Calculated properties

1. orthorhombic CaMgCu in #62: DFT-PBE rigidity modulus 19 GPa, E-modulus 49 GPa
2. ZrCuGe in Pnma: DFT (r2SCAN) rigidity modulus 79 GPa, E-modulus 200 GPa
3. rhombohedral Lu₂Ni₁₅Zn₂ in #166: DFT (r2SCAN) rigidity modulus 78 GPa, E-modulus 203 GPa
4. TlYbS2 in R-3m: DFT (r2SCAN) rigidity modulus 27 GPa, E-modulus 69 GPa